| Formula | Symmetry | System | Method | Remark | Hafnium-177 hyperfine interaction tensor eigenvalue closest to zero [MHz] | Intermediate-magnitude principal value of the ¹⁷⁷Hf hyperfine tensor [MHz] | ¹⁷⁷Hf A-tensor eigenvalue of largest magnitude [MHz] |
|---|---|---|---|---|---|---|---|
| monoclinic HfO2 | P21/c | Cu on Hf's site, charge +1, spin 1, about C1 symmetry, nucleus: Hf with 7 O at 2.03 to 2.32 Å, 2.32 Å from the atom with the most spin | HSE06 | hardly checked against measurements for such a metal; a lower, rearranged state exists; the ground state is unsure; the isotropic part lacks core polarization | -15.0 | -15.7 | -16.3 |
| HfSiO4 | I41/amd | N on O's site next to a vacancy of O, charge 0, spin 1/2, about Cs symmetry, nucleus: Hf with 1 N at 2.11 Å and 7 O at 2.12 to 2.33 Å, 3.54 Å from the atom with the most spin | HSE06 | this charge is never the stable one; the isotropic part lacks core polarization | 60.5 | 60.7 | 71.8 |